DFT results

PBEsol predicts that gold replacing iron (next to 6 Ga and 3 U) in Ga3PtFe2U3 (P3, #143) (1 in 6) (remark: doubtful) has a density of states within about 0.4 eV of the Fermi level of 1.597 states/eV per atom, a spin polarisation near the Fermi level of 43.43 %, a net spin moment of the cell of 10.15 μB and a largest spin moment on one atom of 1.249 μB.
HSE06 gives the (110) face of Al4Ni3Rh (P4/mmm, #123) (10.2 Å film) a density of states within about 0.2 eV of the Fermi level of 0.350 states/eV per atom.
HSE06 predicts that Pb substituting for Zr in rock-salt ZrC (Fm-3m) (1 in 16) has a substitution energy of 8.0 eV.
PBEsol gives the (101) face of CoCdOS (P4/nmm, #129) (10.2 Å film) a net moment of 0.8 μB/atom.
MGGAC gives ZrHfAsP (P-6m2, #187) a density of states within about 0.4 eV of the Fermi level of 0.280 states/eV per atom.
HSE06 gives AuSr2O2Cl (R-3m, #166) a computed band gap of 3.9 eV.
r2SCAN gives copper replacing zinc in wurtzite-derived ZnSiN2 (1 in 8) a substitution energy of 2.3 eV.
N12 predicts that lanthanum replacing barium (6-fold site) in RhBa4O6 (I4/mmm, #139) (1 in 12) has a density of states within about 0.4 eV of the Fermi level of 0.329 states/eV per atom.
WC predicts that a neutral missing rubidium atom (10-fold site) in Rb2As3 (Fmmm, #69) (30-atom cell, As-rich) (remark: doubtful: it includes the strain energy of another functional's geometry) has a defect formation energy of 1.3 eV.
r2SCAN gives Sn7Co3 (Im-3m, #229) a density of states within about 0.4 eV of the Fermi level of 0.417 states/eV per atom.
optB88-vdW gives Ca4MgTeS4 (Immm) a volume of 24 Å³/atom.
HSE06 predicts that In substituting for Zn in La2Zn2AsSbO2 (P4mm) (1 in 8) (remark: doubtful) has a substitution energy of 1.5 eV.
LDA gives a (010) slab of SiS2 (about 12 Å thick) an ionization energy of 6.5 eV.
LDA gives V2AgNaO4F4 (P2/c, #13) a computed widest gap near the Fermi level of 1.795 eV and a computed gap between filled and empty levels of 1.795 eV.
r2SCAN+D3(BJ)-ATM predicts that TiYNO2 (I2_12_12_1, #24) has a computed widest gap near the Fermi level of 1.739 eV and a computed gap between filled and empty levels of 1.739 eV.
WC predicts that a neutral magnesium-on-sodium antisite in kononovite (MgNaSO4F) (32-atom cell, from the pure elements) (remark: doubtful: it includes the strain energy of another functional's geometry) has a defect formation energy of 2.8 eV.
PBEsol gives thallium replacing aluminum in Al3AuCa3Ge2 (P31m, #157) (1 in 9) a density of states within about 0.4 eV of the Fermi level of 0.212 states/eV per atom.
PBEsol predicts that sodium replacing barium in BaP10 (Cmc2_1, #36) (1 in 6) has a computed widest gap near the Fermi level of 0.812 eV and a computed gap between filled and empty levels of 0.000 eV.
HSE06 predicts that HfZr5RuS (P1) (remark: doubtful: it includes the strain energy of another functional's geometry) has an energy of mixing from Zr6RuS and Hf6RuS in the P-1 structure of -5.572 meV/atom.
AM05 predicts that the (010) face of Sn3Pd2RhY2La (Amm2, #38) (12.9 Å film) has a density of states within about 0.2 eV of the Fermi level of 0.526 states/eV per atom.
HSE12 predicts that a two-dimensional structure of CoI3 (C2/m, #12) (2 layers) has an ionization energy of 6.2 eV.
HSE06 predicts that a neutral missing oxygen atom in ZnO (Pbca, #61) (32-atom cell, Zn-rich) (remark: doubtful: it includes the strain energy of another functional's geometry) has a defect formation energy of 0.9 eV.
HISS+SOC predicts that the (100) face of MgSbSe2Br (C2/m, #12) (13.0 Å film) has a computed smallest direct gap of 1.913 eV.
LDA predicts that Ru4Mn2SbAs (P4/mmm, #123) has a net moment of 1.0 μB/atom.